When the neutral germanium self-interstitial in GeSi$_2$ (No. 8) (36-atom cell, Ge-rich growth conditions) is calculated with MACE-MPA-0 (machine-learned potential), the formation enthalpy is 2.59 eV.